Calculations on Ti<sub>7</sub>PtAg<sub>4</sub> in C2/m with DFT-PBEsol yield an E<sub>f</sub> of -0.08 eV atom⁻¹.